DFT results

Task: estimate the PET-MAD-S 1.6 (machine-learned potential) result for orthorhombic Hf₂S₂TeSe in Imm2.
Answer: lowest q = 0 optical phonon frequency ν_opt (minus sign if imaginary) 53.46 cm^-1

Q: What does AM05 give for V2N in P42/mnm?
A: The lowest q = 0 optical phonon frequency ν_opt (minus sign if imaginary) is -104.1 cm^-1.